First-principles data

4H-SiC (P6$_{3}$mc, No. 186), $\mathrm{O_{i}}$–$\mathrm{N_{i}}$, 4H polytype, charge 0, spin 1/2, about Cs symmetry, nucleus: C with 4 Si at 1.84 to 1.91 Å, 2.67 Å from the atom with the most spin, mean of 2 alike by PBEsol on HSE06 geometries (remark: this charge is never the stable one) → ¹³C Fermi contact term a 12.1 MHz, ¹³C anisotropic hyperfine parameter b (A∥ = a + 2b) 2.17 MHz, N↑ − N↓ in the atom's Voronoi cell 0.020 electrons
cubic diamond (C), $\mathrm{H_{i}}$–$\mathrm{V_{C}}$, charge 0, spin 3/2, about C3v symmetry, nucleus: C with 4 C at 1.54 Å, 2.52 Å from the atom with the most spin, mean of 3 alike, the lower in isotropic coupling's size of 2 such by PBEsol on HSE06 geometries (remark: a state with opposed spins is lower; not HSE06's ground state) → ¹³C Fermi contact term a 3.26 MHz, ¹³C anisotropic hyperfine parameter b (A∥ = a + 2b) -0.35 MHz, N↑ − N↓ in the atom's Voronoi cell 0.014 electrons